Calculated properties

Sc2IrAu (space group P4/mmm, #123) was studied in r2SCAN meta-GGA, where its elastic constant C11 equals 192 GPa, its elastic constant C12 equals 105 GPa, its elastic constant C13 equals 122 GPa, its elastic constant C33 equals 180 GPa, its elastic constant C44 equals 66.5 GPa and its elastic constant C66 equals 54.3 GPa.

Within r2SCAN meta-GGA, Fe3Rh2 (space group P4/mmm, #123) is found to have an absorption cross section per particle volume (C_abs/V) for a small sphere immersed in water, 400 to 700 nm of 9.9 μm²/μm³ and an absorption cross section per particle volume (C_abs/V) for a small sphere immersed in water, 700 to 1350 nm of 5.1 μm²/μm³.

Within r2SCAN+rVV10, C15H9BrN6O8 (space group P-1) is found to have a mean Bader charge on carbon atoms of 0.26 e, a mean Bader charge on hydrogen atoms of 0.19 e, a mean Bader charge on oxygen atoms of -0.47 e, a mean Bader charge on nitrogen atoms of -0.19 e and a mean Bader charge on bromine atoms of -0.73 e.

Mg16IrAl12 (space group R3m, #160) was studied in r2SCAN meta-GGA, where its ΔH_f equals -0.06 eV per atom.